First-principles data

We ran HSE06, without spin-orbit coupling on Ho4In2O9 in Cmc21 (wavelength: 213, thickness: 1200, diameter: 40, bias: 3, gap: HSE06, bands: semilocal) (remark: 4f levels left out) and found that its calculated photodiode band gap is 3.86 eV. When MgGe₄Se₂ in R-3m, no. 166 (wavelength: 850, thickness: 1500, diameter: 30, bias: 3, gap: HSE06, bands: hse06) is calculated with HSE06, with r2SCAN's spin-orbit correction, the calculated photodiode band gap is 0.76 eV. We ran HSE06, with r2SCAN's spin-orbit correction on LiZn₂InTe₄ in I-42m, no. 121 (wavelength: 470, thickness: 400, diameter: 20, bias: 0.8, gap: HSE06, bands: semilocal) and found that its calculated photodiode band gap is 1.92 eV. When CdSnSe₃ in C222₁, no. 20 (wavelength: 470, thickness: 400, diameter: 20, bias: 0.8, gap: HSE06, bands: semilocal) is calculated with HSE06, with r2SCAN's spin-orbit correction, the calculated photodiode band gap is 1.79 eV.